Calculated properties

r2SCAN predicts that SrLaPd2In4 [Amm2] has a colour CIELAB (L*) of 79, a colour CIELAB (a*) of -1, a colour CIELAB (b*) of -1 and a colour CIELAB (C*) of 2.
r2SCAN+rVV10 gives Fr$_2$PoBr$_4$Cl$_2$ [I4/mmm] an electron mass (in the ab plane) of 0.45 m_e and an electron mass (along c) of 0.83 m_e.
r2SCAN+rVV10 gives CsHg$_2$Cl$_5$ [P2$_1$/m] a field gradient Vzz (Cs) of 1.34 ×10²¹ V/m², a field gradient's asymmetry (Cs) of 0.09, a quadrupole coupling size (Cs) of 0.111 MHz and a highest NQR line (Cs) of 0.024 MHz.
r2SCAN predicts that CuP$_2$S$_6$ [C2/c] has a nearest neighbours (P–S) of 2.00 Å and a nearest neighbours (Cu–S) of 2.27 Å.
r2SCAN predicts that MgRh$_2$Ir [Imm2] has a states at Fermi level with spin-orbit coupling of 0.58 per eV per atom and a cohesive energy with spin-orbit coupling of 4.92 eV/atom.
HSE06 predicts that MgHgSn$_2$P$_4$ [I-4] has a calculated band gap of 1.4 eV.
r2SCAN predicts that Mn$_3$Pd$_{12}$Ge [P4/mmm] has a states at the Fermi level of 0.77 per eV per atom.
r2SCAN+rVV10 predicts that La$_4$CBiSb [Cmcm] has a bulk modulus of 57 GPa.